Calculated properties

Calculations on the (110) face of ZrNiCuAl [No. 216] (8.6 Å thin film) with PBEsol yield a WF of 4.0 eV.
Calculations on Pu<sub>2</sub>Pt [No. 62] with PBEsol yield a density of states N(E) averaged over approximately E<sub>F</sub> ± 0.4 eV of 3.400 states/eV per atom, a spin polarization ratio near the Fermi energy of 81.07 % and a largest atomic spin magnetic moment of 5.039 μB.
With PBEsol, we obtain for Zn substituting for Cu (next to 8 Cu and 4 Ta) in Ta2Cu3 [I4/mmm] (1 in 15) a density of states N(E) averaged over approximately E<sub>F</sub> ± 0.4 eV of 0.753 states/eV per atom.
With HSE06, we obtain for a Rb-on-Li substitution (3-fold site) in anticotunnite lithium oxide (site fraction 1/32) an energy of substitution of 4.2 eV.
With BLYP, we obtain for Ta<sub>2</sub>Co [No. 140] a density of states N(E) averaged over approximately E<sub>F</sub> ± 0.4 eV of 0.923 states/eV per atom.
With HSE06, we obtain for the (010) surface of Ti2Pt3 [Cmcm] (9.5 Å film) a WF of 4.6 eV.
Calculations on a Pt-on-Be substitution in wurtzite beryllium oxide (site fraction 1/18) with WC yield a total spin magnetic moment of the cell of 2 μB and a largest atomic spin magnetic moment of 0.865 μB.
Calculations on a Sn-on-Ga substitution in ScRu<sub>2</sub>Ga<sub>2</sub> [No. 127] (site fraction 1/12) with r2SCAN yield an energy of substitution of 1.0 eV.
Calculations on the neutral Cd vacancy (site 4 of 4) in Cd<sub>7</sub>Se<sub>5</sub>Te<sub>2</sub> [No. 119] (pure-element reservoirs, 28-atom supercell) with vdW-DF2 (remark: doubtful: it includes the strain energy of another functional's geometry) yield a defect formation energy of 1.9 eV.
Calculations on the neutral Sb vacancy (8-fold site) in SrZnSb<sub>2</sub> [No. 129] (32 atoms/cell) with OFR2 yield a density of states N(E) averaged over approximately E<sub>F</sub> ± 0.4 eV of 0.257 states/eV per atom.
Calculations on Hf<sub>3</sub>SiO<sub>8</sub> [No. 71] with TASK yield a hole effective mass (harmonic mean over directions) of 1.685 m₀.
With HSE06, we obtain for boron antimonide [No. 136] a mean atomic volume of 19 Å3/atom.
With r2SCAN+SOC, we obtain for the (100) face of Ru<sub>2</sub>CuAl<sub>3</sub> [No. 129] (6.3 Å thin film) a density of states N(E) averaged over approximately E<sub>F</sub> ± 0.2 eV of 0.470 states/eV per atom.
Calculations on Cd<sub>2</sub>Ge<sub>2</sub>As<sub>3</sub>P [No. 5] with PBEsol yield a power reflection coefficient at 589 nm of 41.07 %, a RI at 589 nm of 3.598, a k (589 nm) of 1.811, a RI at 193 nm of 1.185 and a k (193 nm) of 2.392.
With HSE06, we obtain for a Cu-on-Ru substitution in VRuCoSi<sub>3</sub> [No. 160] (site fraction 1/4) a density of states N(E) averaged over approximately E<sub>F</sub> ± 0.4 eV of 0.365 states/eV per atom.
Calculations on Bi substituting for Mg in Cs3MgH5 [I4/mcm] (1 in 4) with vdW-DF2 (remark: doubtful: it includes the strain energy of another functional's geometry) yield an energy of substitution of 3.6 eV.
With HSE06, we obtain for a La-on-Ba substitution (14-fold site) in Ba<sub>5</sub>Bi<sub>3</sub> [No. 193] (site fraction 1/20) a density of states N(E) averaged over approximately E<sub>F</sub> ± 0.4 eV of 0.418 states/eV per atom.
Calculations on N substituting for S in Li4SSe [P4/mmm] (1 in 4) with MS-PBEl yield an energy of substitution of 4.9 eV.
Calculations on a Ti-on-Y substitution in LaYRu<sub>2</sub>Si<sub>2</sub> [No. 99] (site fraction 1/4) with rMS-RPBEl (remark: doubtful: it includes the strain energy of another functional's geometry) yield an energy of substitution of 0.9 eV.
Calculations on VMo<sub>3</sub>Ru<sub>12</sub> [No. 44] with r2SCAN yield a density of states N(E) averaged over approximately E<sub>F</sub> ± 0.4 eV of 1.037 states/eV per atom, a G<sub>H</sub> of 160.3 GPa, an aggregate Young's modulus Y (VRH) of 411.0 GPa, a maximum phonon frequency at Γ (simulation cell) of 242.5 1/cm, an energy of mixing ΔE<sub>mix</sub> (reference states: VRu<sub>3</sub> and MoRu<sub>3</sub>, both in space group P63/mmc) of 7.588 meV atom⁻¹ and a ν (Hill average) of 0.282.
Calculations on Rh2AsSb [P21/c] with PBEsol (remark: without LO-TO splitting) yield an ω<sub>max</sub>(Γ) of 249 1/cm.
Calculations on a (100) film of MgCdZn4O6 (about 13 Å thick ({001} on the underlying tetragonal axes), with Sn for the outermost Zn) with TASK yield an ionization potential (IP) of 5.3 eV.
With HISS, we obtain for a Sn-on-Al substitution (4-fold site) in Sr<sub>3</sub>Pd<sub>2</sub>Al<sub>9</sub> [No. 71] (Sn doping level: 11.1%) a density of states N(E) averaged over approximately E<sub>F</sub> ± 0.4 eV of 0.314 states/eV per atom.
With mBEEF, we obtain for a sheet of PbAt2 [P63mc] (4 layers) a hole effective mass (harmonic mean over directions) of 3.695 m₀.